- alpha-quartz SiO2 in No. 154, Fe_{Si} defect, charge 0, spin 2, about C2 symmetry, nucleus: O with 1 Si at 1.62 Å and 1 Fe at 1.76 Å, 1.76 Å from the atom with the most spin, mean of 2 alike: DFT-HSE06 ¹⁷O isotropic hyperfine coupling constant -16.3 MHz, anisotropic ¹⁷O hyperfine coupling constant b (A∥ = a + 2b) -3.85 MHz, ¹⁷O NQCC -4.68 MHz, η_EFG 0.39, site spin magnetisation (Voronoi-cell integration) 0.129 electrons, s-projected spin magnetization within the atom's PAW sphere 0.008 electrons